DFT results

PBEsol run on chalcopyrite-type ZnSnP₂, (110) slab, 4.0-Å-thick slab finished: mean nearest-neighbour distance = 2.355 Å, distance between the top and bottom atomic planes of the slab = 2.573 Å, minimum interatomic distance = 2.302 Å